DFT results

NaCd2AlF8 in Cmmm by r2SCAN => minimum aluminum–fluorine bond distance d$_{min}$ 1.80 Å, minimum sodium–fluorine bond distance d$_{min}$ 2.12 Å, minimum cadmium–fluorine bond distance d$_{min}$ 2.18 Å
Sr-Ag-Ga-Sn compound Sr$_{2}$AgGa$_{3}$Sn$_{4}$ in P$\bar{4}$m2, #115 by r2SCAN => minimum gallium–tin bond distance d$_{min}$ 2.65 Å, minimum silver–tin bond distance d$_{min}$ 2.82 Å, minimum strontium–silver bond distance d$_{min}$ 3.54 Å